Simulation summary

According to GGA-PBEsol, monoclinic Ga4 In1 P4 Sb1 in Cm has a directionally averaged hole effective mass (harmonic mean) of 0.266 m_e, a Hill shear modulus of 42.67 GPa, an aggregate Young's modulus Y (VRH) of 107.0 GPa, a frequency of the highest optical mode at Γ in the computed cell of 368.6 cm-1, a mixing enthalpy with respect to Imm2 InGa₄Sb₅ and Imm2 InGa₄P₅ of 26.94 meV per atom and a Poisson's ratio (Hill) of 0.254.